formula; case; theory; remark; result
third TS of the aqueous NbO(OH)2-ONbO(OH)2 + H3PO4 reaction (Nb-O bond-breaking pathway, cluster model of Nb2O5); "3 further explicit waters, etchant at 1 mol/L, a path on which the metal first binds the new group; at this point: 2 H transfers"; B3LYP-D4/C-PCM; -; "Nb-O distance (bond to the leaving group) 1.970 Å; magnitude of the imaginary frequency 805 cm-1"
the product complex of the gas-phase silylation Nb(CH3O)5 + Si2H6 → Nb(CH3O)4(SiH3) + SiH3OCH3; singlet; ωB97X-D3(BJ); -; "Nb-O distance (bond that the reaction breaks) 2.19 Å; Nb-O Mayer bond order (bond that the reaction breaks) 0.33; Si-Si distance (bond that the reaction breaks) 3.55 Å; Si-Si Mayer bond order (bond that the reaction breaks) 0.00; Nb-Si distance (bond that the reaction forms) 2.67 Å; Nb-Si Mayer bond order (bond that the reaction forms) 0.93"
gaseous NbOCl2⁻; triplet, anion of: dichlorooxoniobium; ωB97X-D3(BJ); a ground state's spin is unsure; "Nb-O distance 1.713 Å; Nb-Cl distance (center to ligand) 2.429 Å; Cl-Nb-Cl angle 120 degrees; Cl-Nb-O angle 120 degrees"
the transition state in the aqueous cleavage of the Nb-O bond of NbO(OH)2-ONbO(OH)2 (a cluster model of Nb2O5) by acid hydrolysis with H3O⁺; "3 further explicit waters, etchant at 1 mol/L, hydrolysis; at this point: Nb-O breaks"; B3LYP-D4/C-PCM; -; "Nb-O distance (bond to the leaving group) 3.147 Å; magnitude of the imaginary frequency 76 cm-1"